First-principles data

Ti2Ta2Co5Ni in P4mm, #99, +2% axial strain along [001] at fixed cross-section / PBEsol (remark: doubtful) / energy relative to the unstrained cell: 4.187 meV/atom
AlGaMgO4 in R3m, #160, under biaxial strain of +2.4% in the (11-20) plane / PBEsol / strain normal to the (11-20) plane: -2.341 %
LaFe2P2 in I4/mmm, #139, (001) plane strained biaxially by +1.6%, remaining dimensions unchanged / PBE / mean distance to the nearest neighbour: 2.417 Å / shortest distance from La to its first shell of neighbours: 3.198 Å / longest distance from La to its first shell of neighbours: 3.348 Å
GaAlN2 in P3m1, #156 / PBEsol / mean electron mass: 0.24 electron masses
LiAsWO6 in Imma, #74 / PET-MAD-S 1.6+D3(BJ) (machine-learned potential) / volume: 13.1 Å³ per atom
BaPbLaPO6 in F-43m, #216, under biaxial strain of +3% in the (001) plane / HSE06@PBE / theoretical smallest direct gap: 4.309 eV
In3Al2NSb4 in R3m, #160 / PBE (remark: doubtful: it includes the strain energy of another functional's geometry) / energy of formation: 0.08 eV per atom
BeSO4 (beryllium sulfate) in F-43m, #216 / r2SCAN+rVV10 / theoretical smallest direct gap: 6.581 eV